chalcopyrite As₂BeSn [I4̄2d, No. 122] (600 K) was studied in DFT-r2SCAN, where its κph ∥ a equals 12 W m-1 K-1, its phonon thermal conductivity along b equals 12 W m-1 K-1 and its lattice thermal conductivity along [001] equals 11 W m-1 K-1.
PbFeO(BO3) [Pnma] (at 300 K) was studied in r2SCAN+U, where its lattice thermal conductivity κL equals 3.0 W m-1 K-1, its κL (isotopically pure) equals 3.0 W m-1 K-1, its polycrystalline lattice thermal conductivity (100 nm grain size) equals 2.2 W m-1 K-1, its phonon thermal diffusivity Dph equals 1.3 mm²/s, its isochoric heat capacity Cv equals 2.28 MJ/(m³ K) and its anharmonic phonon linewidth as a percentage of phonon frequency (weighted by heat capacity) equals 2.7.